P2Sb2TiZr3 (#156) by r²SCAN → average Bader volume per Zr atom 14.6 Å3, average Bader volume per Ti atom 10.8 Å3, average Bader volume per Sb atom 30.9 Å3, average Bader volume per P atom 23.7 Å3
AlPt6Ti (#123) by r²SCAN → (ρλ)_max (worst transport axis) 17.0 ×10⁻¹⁶ Ω m²